Computed values

According to HSE06, a platinum interstitial in As2Se3 (C2/m, #12) has a distance from the Pt atom to its nearest neighbour, As (charge +2) of 2.32 Å, a distance from the Pt atom to its nearest neighbour, As (charge 0) of 2.37 Å and a distance from the Pt atom to its nearest neighbour, Se (charge -2) of 2.42 Å.